With r2SCAN, we obtain for B migration by the interstitial mechanism in ZnTe (space group F-43m) (zinc-blende, charge -1) a 3D migration barrier of 0.68 eV. With r2SCAN, we obtain for interstitial C diffusion in AlN (aluminum nitride) (wurtzite, q = +2) (remark: this method missed its lab check) a (0 0 1) in-plane migration barrier of 1.42 eV. Calculations on interstitial Li diffusion in YF3 (yttrium trifluoride) (orthorhombic, q = +1) with HSE06 (remark: this method missed its lab check) yield a migration barrier along [0 1 0] of 1.08 eV. With HSE06 on a learned potential's paths, we obtain for Sr migration by the vacancy mechanism in Sr3La(CN2)2F5 (space group Cm) (charge: 2, path: the easiest) an activation barrier for hopping of 0.79 eV. With RPA+ on r2SCAN's orbitals, we obtain for interstitial He diffusion in SiO2 (silicon dioxide) (α-quartz, q = 0) (remark: this method missed its lab check) a migration barrier along [0 0 1] of 0.27 eV. Calculations on diffusion of O-site F via O vacancies in monoclinic Ga2O3 (gallium(III) oxide) (space group C2/m) (β-phase, q = +3) with r2SCAN (remark: The guest and the vacancy have formal charges of one sign, so they may repel, and be kept together only by the definition) yield a migration barrier along [0 1 0] of 1.29 eV, a highest saddle-point energy for solute jumps of 1.29 eV, a diffusion barrier in the (1 0 0) plane (upper limit) of 1.76 eV and an upper bound for the barrier height of long-range 3-D migration of 3.16 eV. Calculations on diffusion of N-site P via N vacancies in cubic BN (boron nitride) (space group F-43m) (zinc-blende, q = +1) with HSE06 yield a 3D migration barrier of 7.24 eV and a highest saddle-point energy for solute jumps of 4.96 eV. Calculations on He migration by the interstitial mechanism in Si3N4 (space group P63/m) (β-phase, charge 0) with HSE06 yield a migration barrier along [0 0 1] of 0.00 eV.